Calculated properties

| formula | space group | case | theory | remark | result |
|---|---|---|---|---|---|
| hafnium titanium nitride Hf2TiN3 | P2_1/m | O substituting for N (next to 5 Hf and 1 Ti), 1 in every 12 substituted | DFT-HSE06 | doubtful: it includes the strain energy of another functional's geometry | substitution energy -1.00 eV |
| Mg2Cu | Fddd | (010) surface, 8.9 Å film | DFT-r2SCAN | - | mean distance to the nearest neighbour 2.592 Å; distance between the film's outermost nuclei 8.175 Å; shortest distance between two atoms 2.491 Å |